C-type scandia, pair made of a Mg-on-Sc substitution and an O monovacancy (Mg_Sc–V_O), charge state +1, at the Sc site coordinated by 6 O at 2.08–2.16 Å
functional: r2SCAN
remark: such values missed their lab check, which had only other elements
initial-state Sc 2p binding-energy shift from the perfect crystal (one atom 4.5 Å from the defect's centre): 0.35 eV
initial-state Sc 2p binding-energy shift from the perfect crystal (one atom 5.1 Å from the defect's centre): 0.43 eV